Q: What does r2SCAN+rVV10 give for the (111) face of Rb2 S5 (P2_12_12_1, no. 19)?
A: The surface energy γ is 0.29 J m⁻².

Task: estimate the r2SCAN+rVV10 result for the (10-13) face of S3 Se1 W2 (P3m1, no. 156) (remark: may be polar).
Answer: surface energy γ 1.36 J m⁻²